Simulation summary

crystal & space group & functional & result \\
\hline
Rh₂ZnIn & P4/mmm & r²SCAN & density of states within about 0.2 eV of the Fermi level 0.312 states/eV per atom; mean Fermi velocity 6.365 10⁵ m/s \\
K₂PCl₅ & I4mm & r2SCAN+D3(BJ) & energy of formation -1.52 eV per atom \\